{"formula": "Y/W co-doped tetragonal ZrO2 (P42/nmc) with 12.5% Y and 6.25% W on the cation sites", "case": "stress-free, Zr26Y4W2O64 SQS supercell, one configuration", "xc": "r2SCAN+rVV10", "remark": "the tetragonal cell is distorted, and is tetragonal only on average", "mean Z* of Y [e]": 4.01, "mean Z* of Zr [e]": 5.46, "mean Z* of W [e]": 6.59, "mean Z* of O [e]": -2.67}
{"formula": "gas-phase reaction WOF4(SMe2) → WOF4 + Me2S", "xc": "a collision-limit estimate on ωB97M(2)//PBE0-D3(BJ)", "remark": "not checked against measurements", "common logarithm of an upper bound on the high-pressure-limit rate constant in s⁻¹ at 200 °C": 8.8, "common logarithm of an upper bound on the high-pressure-limit rate constant in s⁻¹ at 300 °C": 10.4, "common logarithm of an upper bound on the high-pressure-limit rate constant in s⁻¹ at 400 °C": 11.4}
{"formula": "fluorosilicate glass (SiOF) with 7 atomic percent fluorine (model composition Si36F8O68)", "case": "one Cl2 molecule, at the migration bottleneck of one glass model, inside a ring with 8 Si and 8 O members, centred 2.44 Å from the nearest atom before gas insertion, tightest contact 2.84 Å from guest Cl to host O", "xc": "PBE0-D3(BJ) on r2SCAN+rVV10 geometries", "remark": "not checked against measurements; the glass is a bond-switching model", "activation energy for permeation, from the gas phase to the top of the easiest path through the glass [eV]": 0.92, "migration barrier from the lowest-energy site to the highest saddle point on the most favorable path through the glass [eV]": 1.35}
{"formula": "Si(001)-(2×1)-H surface with SB steps (rebonded)", "case": "reaction SnH4(g) + H* → SnH3* + H2(g) (exchange with a surface group; the two bonds swap partners) at a surface Si atom that is rebonded to a step, 4.73 nm² simulation cell", "xc": "r2SCAN+rVV10", "d(Sn-Si) of the new bond, product [Å]": 2.57}
{"formula": "gas-phase dissociative ionization e⁻ + InF3(PMe3) → InF2(PMe3) + F⁺ + 2 e⁻", "xc": "r2SCAN-D4//ωB97X-D3(BJ)", "remark": "not checked against measurements", "thermodynamic threshold energy at 0 K [eV]": 22.27}
{"formula": "a-Si2N2O with mixed termination (1.7 NH2 + 3.4 OH + 3.4 NH per nm²)", "case": "reaction N-H* + HfCl4 → N-HfCl3* + HCl, 1.18 nm² periodic slab model", "xc": "ωB97M-V//r2SCAN+rVV10", "remark": "r2SCAN+rVV10 missed its lab check on barriers; a lower path may exist; includes a surface proton's move; its edge-sharing tetrahedra may be unusually reactive; one patch of a glass that a learned potential made; the slab has a lower form", "barrier height measured from the adsorbed state [eV]": 1.69}
{"formula": "isolated Sr⁰–Ru⁰ atom pair", "case": "lowest electronic state found, relative to the separated-atom limit", "xc": "scalar-relativistic PBE0", "remark": "not checked against measurements", "interaction energy ΔE_int at 0.8 Å [eV]": 503.6, "interaction energy ΔE_int at 0.9 Å [eV]": 307.0, "interaction energy ΔE_int at 1 Å [eV]": 186.5, "interaction energy ΔE_int at 1.1 Å [eV]": 114.1, "interaction energy ΔE_int at 1.2 Å [eV]": 70.14, "interaction energy ΔE_int at 1.3 Å [eV]": 42.88}
{"formula": "amorphous Al2O3 with a surface fluorine density of 7.2 nm⁻²", "case": "surface Al atom (bonded to 4 O and F; 6.3 Å below the adsorbate-free surface's top heavy atom) beside reacted AlMe3 (split into C2H6Al (on F) and CH3 (on Al)), coverage 0.90 × 10¹⁴ cm⁻²", "xc": "HSE06 ΔSCF on r2SCAN+rVV10 geometries", "remark": "its lab check passed, but had no case like this; one small patch, and a learned potential made the glass; the surface is metastable, as it has a lower form; other products may be lower", "Al 2p3/2 BE shift from the substrate signal [eV]": -0.45}
{"formula": "the reaction CHCHCHCHCO* + O* → CCHCHCHCO* + OH* on Co(0001)", "xc": "r2SCAN+rVV10//rev-vdW-DF2", "remark": "the same calculation in rev-vdW-DF2 missed its lab check", "activation barrier with respect to the separately adsorbed reactants [eV]": 1.06}
{"formula": "Pca2_1 HfO2 (111) slab in vacuum (5 cation layers)", "case": "c-axis polarization, per 45 Å² cell: 2 extra OH⁻ on the positive side, 2 extra H⁺ on the negative side", "xc": "r2SCAN on r2SCAN+rVV10 geometries", "remark": "not checked against measurements; includes the effect of the field from its faces' net charge", "slab energy in excess of the bulk crystal and free H2O at 0 K, divided by the total area of both surfaces [J/m²]": 0.833, "energy measured from the monoclinic (P21/c) bulk and a reservoir of free H2O at 0 K [meV per cation]": 295.3, "energy of reaction of the pristine film with H2O, per charge pair formed on its faces (negative if exothermic) [eV]": -1.874}
{"formula": "Mo(NMe2)4 adsorbed on amorphous SiO2 with 4.1 F per nm²", "case": "coverage 0.69 per nm², reacted: 1 of its N on 1 Si, its Mo on 2 O, inserted into a surface bond, and in the surface 1 Si-O bond opened", "xc": "RPBE-D3//r2SCAN+rVV10", "remark": "not checked against measurements; one small patch, and a learned potential made the glass; the surface is metastable, as it has a lower form; other products may be lower", "reactive adsorption energy from the gas (negative if exothermic) [eV]": -0.67}
{"formula": "bare TiN (100) substrate", "case": "C atom (bonded to O and Ru, and to Ti of the surface; one of 2 alike) of intact adsorbed tricarbonyl(2,3-dimethylbutadiene)ruthenium, coverage 0.86 × 10¹⁴ cm⁻²", "xc": "r2SCAN ΔSCF on r2SCAN+rVV10 geometries", "remark": "its lab check passed, but had no case like this", "C 1s binding energy (referenced to the Fermi level, calibrated to one measured line) [eV]": 285.50}